compound  system  functional  anion switching displacement relative to the cations (mean) [Å]  path-averaged Z* per anion [e]
Mg-W co-doped wurtzite GaN with 12.5% Mg and 4.17% W on the cation sites  stress-free, one quasi-random Ga40Mg6W2N48 cell, uniform polarization reversal through the layered hexagonal structure  r2SCAN+rVV10  1.254  -3.00
Ca-Nb co-doped wurtzite GaN with 33.3% Ca and 16.7% Nb on the cation sites  stress-free, one quasi-random Ga24Ca16Nb8N48 cell, uniform polarization reversal through the layered hexagonal structure  r2SCAN+rVV10  1.181  -3.15
polar orthorhombic (Pca21) HfO2 with Ca on 3.12% of the cation sites and W on 3.12% of the cation sites  stress-free, one quasi-random Hf30CaWO64 cell, uniform polarization reversal with oxygen crossing the cation planes, through Pbcm  r2SCAN+rVV10  0.694  -2.04
Zn-Hf co-doped wurtzite GaN with 16.7% Zn and 16.7% Hf on the cation sites  (0001) film at -2% biaxial strain, one quasi-random Ga32Zn8Hf8N48 cell, uniform polarization reversal through the layered hexagonal structure  r2SCAN+rVV10  1.336  -2.91
cation-deficient wurtzite AlN with 2.08% of cation sites vacant to compensate Zr on 6.25% of cation sites  (0001) film at -3% biaxial strain, one quasi-random Al44Zr3N48 cell, uniform polarization reversal through the layered hexagonal structure  r2SCAN+rVV10  1.247  -2.92
wurtzite GaN with Sr on 12.5% of the cation sites and Zr on 12.5% of the cation sites  stress-free, one quasi-random Ga36Sr6Zr6N48 cell, uniform polarization reversal through the layered hexagonal structure  r2SCAN+rVV10  1.248  -3.02
polar orthorhombic (Pca21) Hf0.5Zr0.5O2 with Sr on 6.25% of the cation sites and W on 6.25% of the cation sites  stress-free, one quasi-random Hf14Zr14Sr2W2O64 cell, uniform polarization reversal with the polar and spacer layers swapping roles  r2SCAN+rVV10  0.562  -1.98
polar orthorhombic (Pca21) HfO2 with Y on 6.25% of the cation sites and Ta on 6.25% of the cation sites  (001) film at 0% biaxial strain, one quasi-random Hf28Y2Ta2O64 cell, uniform polarization reversal through the tetragonal structure  r2SCAN+rVV10  0.568  -1.95
Be-substituted polar orthorhombic HfO2 with Be on 3.12% of cation sites and 1.56% of the O sites vacant to compensate it  (111) film at 0% biaxial strain, one quasi-random Hf31BeO63 cell, uniform polarization reversal with the polar and spacer layers swapping roles  r2SCAN+rVV10  0.504  -1.99
Pca2_1 Hf0.5Zr0.5O2:Mg with 3.12% Mg on the cation sublattice and 1.56% compensating plus 1.56% uncompensated V_O on the O sublattice  stress-free, one quasi-random Zr16Hf15MgO62 cell, uniform polarization reversal with oxygen crossing the cation planes, through Pbcm  r2SCAN+rVV10  0.714  -2.00
Sc-substituted polar orthorhombic HfO2 with Sc on 6.25% of cation sites and 1.56% of the O sites vacant to compensate it  (001) film at 0% biaxial strain, one quasi-random Hf30Sc2O63 cell, uniform polarization reversal with the polar and spacer layers swapping roles  r2SCAN+rVV10  0.544  -1.95
polar orthorhombic (Pca21) Hf0.5Zr0.5O2 with Y on 6.25% of the cation sites and W on 3.12% of the cation sites  stress-free, one quasi-random Zr15Hf14Y2WO64 cell, uniform polarization reversal with oxygen crossing the cation planes, through Pbcm  r2SCAN+rVV10  0.701  -2.03